Simulation summary

2H-WS2 (P63/mmc), interstitial H, 2H polytype, at the measured lattice, charge -1, Cs symmetry by HSE → H-S bond distance at the defect site 1.455 angstrom
α-quartz SiO2 (P3221), S on O's site next to interstitial H, charge +1, C1 symmetry by r²SCAN → H-S bond distance at the defect site 1.365 angstrom, net μ_spin 0 μ_B
zinc-blende ZnS (F-43m), Na on Zn's site next to interstitial H, charge 0, C3v symmetry by HSE06 at r²SCAN's lattice → bond length r(H–S) at the defect centre (64-site cell, one-point Brillouin-zone sampling) 1.346 angstrom, average Na–S bond length (3 bonds of the defect Na, 64-site supercell, single k-point) 2.517 angstrom